First-principles data

PET-OMat-S (machine-learned potential) predicts that PdPt2CoNi intermetallic (P4mm, No. 99) has a mean atomic volume of 14 Å3/atom.
PBEsol predicts that Fe3Co8Pd2 intermetallic (C2/m, No. 12) has a mean atomic volume of 11 Å3/atom.
MACE-MPA-0 (machine-learned potential) predicts that the potassium silver bromide K2AgBr5 (I4mm, No. 107) has a mean atomic volume of 35 Å3/atom.
PBEsol gives V3Pd6CuAg2 intermetallic (Cmmm, No. 65) a mean atomic volume of 14 Å3/atom.
r2SCAN gives CaH2F4 (Fddd) a mean atomic volume of 11 Å3/atom.
EAM (force field) gives NiAu4Cu5 (P4/mmm) a mean atomic volume of 14 Å3/atom.
r2SCAN gives Sn2Pb3SeTe4 (Imm2, No. 44) a mean atomic volume of 33 Å3/atom.
HISS gives Ti5Mo (Cmmm) a mean atomic volume of 17 Å3/atom.
r2SCAN gives K2TeI3Br (Fmm2, No. 42) a mean atomic volume of 43 Å3/atom.
PBEsol predicts that Sb2TaVO8 (Cm, No. 8) has a mean atomic volume of 13 Å3/atom.
PBEsol predicts that FrMnBr3 (P63/mmc) (remark: not the ground state) has a mean atomic volume of 32 Å3/atom.
PET-OMAD-S (machine-learned potential) predicts that AuInSn2 (R3m) (remark: doubtful: it relaxed to a cell whose proportions differ from the given one's by over 8%) has a mean atomic volume of 25 Å3/atom.